Computed values

Crystal	Symmetry	Case	Functional	Cell volume per atom [Å³ per atom]
lead platinum nitride PbPtN	P4_2/mmc	-	DFT (r2SCAN)	19.4
vanadium ruthenium germanide V5RuGe2	P-4m2	-	DFT (r2SCAN)	13.2
SrNiCuAu	Pm	+1% biaxial strain in the (100) plane	DFT-PBEsol	20.6
C7H8Te	P21	-	r2SCAN+D3(BJ)	11.4
InGa2BAs4	P-4m2	-	MS1	21.8
Pd2Pt2Al intermetallic	I4/mmm	+2% uniaxial deformation along [100]	MACE-MPA-0 (machine-learned potential)	15.0
lead mercury telluride Pb3Hg2Te5	R-3m	-	DFT (r2SCAN)	32.1
Sr2IrCu intermetallic	R3m	-	DFT (r2SCAN)	31.2
Pd6Co intermetallic	C2/m	-	DFT-PBEsol	14.1
Ag3Zn intermetallic	Pm-3m	-	DFT (LDA)	15.4
zirconium titanium platinum sulfide Zr2TiPtS8	P2/m	+2.4% uniaxial deformation along [010]	HSE06+D3	21.5
Pd6Ni2AuSn3 intermetallic	C2/m	-	MACE-MPA-0 (machine-learned potential)	16.1